DFT results

## SiGe7 (P-43m), neutral germanium vacancy defect (next to 4 Ge), 32-atom cell
PBEsol results
remark: doubtful: the moment doesn't fit the electron count, so bands are partly filled on this k-mesh
total spin moment per cell: 0.804 μ_B
largest on-site spin moment: 0.025 μ_B

## Sr2HfZrN4(0 1 0) surface (C2/m), 6.7 Å film
PBEsol results
surface formation energy: 1.47 J m-2

## InGaP2 (P3m1), (11-20) surface, 6.1 Å film
HSE06 results
CBM depth below vacuum: 4.16 eV

## ZrSnSSe3 (Cm), freestanding sheet, 2 layers
r²SCAN results
remark: doubtful
VBM depth below vacuum: 6.28 eV

## Fe4Mn3Pt (P4/mmm)
PET-OMat-S (machine-learned potential) results
mean atomic volume: 11.9 Å^3/atom

## NiGa2S4 (P-3m1)
PBE+D3(BJ) results
remark: not the ground state
net magnetization: 0.29 μB/atom

## Se (P3121), neutral lattice vacancy, 27-atom cell
LDA results
remark: doubtful
total spin moment per cell: 0.001 μ_B

## Mg2Zn3O5(1 0 0) surface (C2/m), 13.6 Å film
PBE results
average nearest-neighbor distance: 2.084 Å
film thickness measured between the outermost atomic centers: 12.90 Å
minimum distance between any two atoms: 2.016 Å

## BaPbSn2S4(0 1 0) surface (C2/m), 6.3 Å film
PBEsol results
average nearest-neighbor distance: 2.663 Å
film thickness measured between the outermost atomic centers: 4.285 Å
minimum distance between any two atoms: 2.487 Å

## β-tin Si(0 0 1) surface, 6.6 Å film
LDA results
average nearest-neighbor distance: 2.403 Å
film thickness measured between the outermost atomic centers: 5.327 Å
minimum distance between any two atoms: 2.366 Å

## EuSrAsI(11-20) surface (R3m), 4.5 Å film
HSE06 results
VBM depth below vacuum: 3.78 eV

## Cu3PtAl12 (Im-3m)
PBE results
E_form: -0.16 eV per atom